We ran PBE+D3(BJ) on rhombohedral ordered Ga$_{0.5}$In$_{0.5}$As$_{0.5}$Sb$_{0.5}$ in R3m, No. 160 and found that its bulk modulus is 48 GPa.